| crystal | functional | remark | binding energy (positive if they attract) (between neutral defects) [eV] |
|---|---|---|---|
| neighbouring pair of Cl_S substitutions in the same S sublayer of a free-standing 2H-MoS$_2$ monolayer | HSE06 | not checked against measurements | 0.36 |
| Si on W's site beside a vacancy of Se in free-standing monolayer 2H-WSe2 | rev-vdW-DF2 | not checked against measurements | 1.29 |
| vanadium on Mo's site beside O on Te's site in free-standing monolayer 2H-MoTe2 | rev-vdW-DF2 | not checked against measurements | 0.23 |